{"formula": "LiBi2SbO6", "sg": "R3", "xc": "r²SCANh", "formation energy [eV atom⁻¹]": -1.52}
{"formula": "MgBe4O5", "sg": "Cmc2_1", "xc": "DFT-r2SCAN", "density ρ [g/cc]": 3.05, "signed distance to the hull of all other phases (positive above) [meV/atom]": 62, "cohesion energy [eV atom⁻¹]": 6.03}
{"formula": "RbBa2LaTe4", "sg": "P2_1/m", "xc": "r²SCAN+rVV10", "magnetic moment [μ_B/atom]": 0.00}
{"formula": "TiVO4", "sg": "Pc", "xc": "r²SCAN+U", "remark": "the magnetic order is undecided", "maximum magnetic moment on an individual atom [μB]": 0.87, "magnetisation μ_0M [T]": 0.21, "FM stabilisation energy against the most favourable competing order [meV per magnetic atom]": 0.0}
{"formula": "Cs2PbHgF6", "sg": "Fm-3m", "xc": "DFT-HSE06", "cell volume per atom [Å3/atom]": 21.2}
{"formula": "YP2", "sg": "Pnma", "xc": "DFT-r2SCAN", "density ρ [g/cc]": 4.39, "cohesion energy [eV atom⁻¹]": 4.68, "electronic DOS g(E_F) [per eV per atom]": 0.433}
{"formula": "FeCuBe4", "sg": "F-43m", "xc": "DFT-r2SCAN", "formation energy [eV atom⁻¹]": -0.07}
{"formula": "mercuric bromide", "sg": "Cmc2_1", "xc": "rev-vdW-DF2", "formation energy [eV atom⁻¹]": -0.43, "experimental value": "formation enthalpy -169.4 kJ/mol (298 K)"}